Calculated properties

* B migration toward the Al-terminated (100) face of NiAl from below, boron at 1.5 atoms/nm², resurfacing from the most favorable site at most 2.15 Å deep to the most favorable surface site: rev-vdW-DF2 + harmonic transition-state theory (remark: not checked against measurements; a host atom moved far off its site; metastable, as a structure with a displaced host atom lies lower; the saddle leads to a state with a displaced host atom) log₁₀ rate constant (s⁻¹) at 200 °C 9.2, log₁₀ rate constant (s⁻¹) at 300 °C 9.9, log₁₀ rate constant (s⁻¹) at 400 °C 10.3
* amorphous SiC:H dielectric whose H atomic fraction is 42% (represented by Si$_{40}$C$_{44}$H$_{60}$), reaction Si-C + HCl → Si-Cl + H-C of one molecule with one Si-C bond, for a representative 1.95 Å bond between the Si under attack (bound to 1 H, 3 C) and the leaving-group C (bound to 4 Si, at 108°, 109° and 110° to the bond): transition-state theory on r2SCAN+rVV10 (remark: not checked against measurements; the glass is a bond-switching model; may be several orders of magnitude too high; the highest of 2 saddles; a higher saddle may lie on the way; no tunnelling or back reaction) log10(k/s⁻¹) at 25 °C, with the molecule already next to the bond -23.8, log₁₀ of the pseudo-first-order rate constant per bond in s⁻¹, in equilibrium with gas at 1 bar and 25 °C -44.0
* inward diffusion of P at the Pd(111) surface, 1.7 P atoms/nm², from its most stable site on the surface to that up to 2.15 Å deep: r2SCAN+rVV10 + harmonic transition-state theory on rescaled rev-vdW-DF2 geometries and vibrations (remark: not checked against measurements) log₁₀ rate constant (s⁻¹) at 200 °C 1.5, log₁₀ rate constant (s⁻¹) at 300 °C 3.5, log₁₀ rate constant (s⁻¹) at 400 °C 4.8
* sulfur diffusion from below toward the Ta(110) surface, sulfur at 1.6 atoms per nm², moving from its lowest energy minimum at depths of 2.15 to 4.3 Å to its lowest at depths up to 2.15 Å: RPBE + harmonic transition-state theory on rescaled rev-vdW-DF2 geometries and vibrations (remark: not checked against measurements; the saddle leads to a state with a displaced host atom) log₁₀ rate constant (s⁻¹) at 200 °C -3.5, log₁₀ rate constant (s⁻¹) at 300 °C -0.6, log₁₀ rate constant (s⁻¹) at 400 °C 1.4
* O in-diffusion at Al/Rh-terminated RhAl(110), 1.3 O atoms/nm², from the lowest-energy site within 2.15 Å below the surface to the lowest-energy site at a depth of 2.15–4.3 Å: BEEF-vdW + harmonic transition-state theory on rescaled rev-vdW-DF2 geometries and vibrations (remark: not checked against measurements) log₁₀ rate constant (s⁻¹) at 200 °C 8.6, log₁₀ rate constant (s⁻¹) at 300 °C 9.3, log₁₀ rate constant (s⁻¹) at 400 °C 9.8
* inward diffusion of H at the Ru(10-11) surface, 1.5 H atoms/nm², from its most stable site up to 2.15 Å deep to that 2.15 to 4.3 Å deep, no tunneling: r2SCAN+rVV10 + harmonic transition-state theory on rescaled rev-vdW-DF2 geometries and vibrations (remark: the same calculation in rev-vdW-DF2 missed its lab check) log₁₀ rate constant (s⁻¹) at 200 °C 8.2, log₁₀ rate constant (s⁻¹) at 300 °C 9.1, log₁₀ rate constant (s⁻¹) at 400 °C 9.7
* near-surface N diffusion into the Sc-terminated ScSi(010) slab, setting with b > a > c, 1.7 N per nm², inward path from the most stable surface site to the most stable site up to 2.15 Å deep: rev-vdW-DF2 + harmonic transition-state theory (remark: not checked against measurements; run without spin, though it may be magnetic) log₁₀ rate constant (s⁻¹) at 200 °C -4.3, log₁₀ rate constant (s⁻¹) at 300 °C -1.3, log₁₀ rate constant (s⁻¹) at 400 °C 0.8
* amorphous GeSe2, reaction Ge-Se + HBr → Ge-Br + H-Se of one molecule with one Ge-Se bond, at one 2.51 Å bond picked as typical, with the attacked Ge bonded to 3 Se and 1 Ge, and the leaving Se to 3 Ge at angles of 105° and 111° to the bond: transition-state theory on r2SCAN+rVV10 (remark: not checked against measurements; a learned potential made the glass; may be several orders of magnitude too high; the highest of 2 saddles; a higher saddle may lie on the way; no tunnelling or back reaction) log10(k/s⁻¹) at 25 °C, with the molecule already next to the bond -9.3, log₁₀ of the pseudo-first-order rate constant per bond in s⁻¹, in equilibrium with gas at 1 bar and 25 °C -9.4
* Hf$_2$Si$_2$O$_5$N$_2$ glass, reaction Si-O + NH3 → Si-NH2 + H-O of one molecule with one Si-O bond, at one 1.61 Å bond picked for a low product, with the attacked Si bonded to 3 O and 1 N, and the leaving O to 1 Si and 1 Hf at an angle of 97° to the bond: transition-state theory on r2SCAN+rVV10 (remark: not checked against measurements; a learned potential made the glass; other bonds change too; may be several orders of magnitude too high; the search is unsure in glasses with a metal; the highest of 2 saddles; includes the molecule's move from another atom, where it may react more easily; no tunnelling or back reaction) log10(k/s⁻¹) at 25 °C, with the molecule already next to the bond -7.8
* SrTiO$_3$ glass, reaction Sr-O + NH3 → Sr-NH2 + H-O of one molecule with one Sr-O bond, at one 2.5 Å bond picked as typical, with the attacked Sr bonded to 8 O, and the leaving O to 1 Ti and 4 Sr at angles of 87°, 95°, 104° and 105° to the bond: transition-state theory on r2SCAN+rVV10 (remark: not checked against measurements; a learned potential made the glass; other bonds change too; the search is unsure in glasses with a metal; includes the molecule's move from another atom, where it may react more easily; the attacked bond doesn't fully break; no tunnelling or back reaction) log10(k/s⁻¹) at 400 °C, with the molecule already next to the bond 4.2, log10(k/s⁻¹) at 900 °C, with the molecule already next to the bond 8.2
* amorphous ZrSiO4, reaction Zr-O + NH3 → Zr-NH2 + H-O of one molecule with one Zr-O bond, at one 2.19 Å bond picked as typical, with the attacked Zr bonded to 7 O, and the leaving O to 1 Si and 2 Zr at angles of 102° and 105° to the bond: transition-state theory on r2SCAN+rVV10 (remark: not checked against measurements; a learned potential made the glass; other bonds change too; may be several orders of magnitude too high; the search is unsure in glasses with a metal; includes the molecule's move from another atom, where it may react more easily; leaves out any barrier to the bond's final parting; no tunnelling or back reaction) log10(k/s⁻¹) at 25 °C, with the molecule already next to the bond -11.5
* borophosphosilicate glass with three B and two P to 14 Si (modelled as Si28B6P4O75), reaction B-O + H2S → B-SH + H-O of one molecule with one B-O bond, at one 1.35 Å bond picked as typical, with the attacked B bonded to 3 O, and the leaving O to 1 B and 1 Si at an angle of 142° to the bond: transition-state theory on r2SCAN+rVV10 (remark: not checked against measurements; the glass is a bond-switching model; may be several orders of magnitude too high; no tunnelling or back reaction) log10(k/s⁻¹) at 25 °C, with the molecule already next to the bond -20.2, log₁₀ of the pseudo-first-order rate constant per bond in s⁻¹, in equilibrium with gas at 1 bar and 25 °C -26.6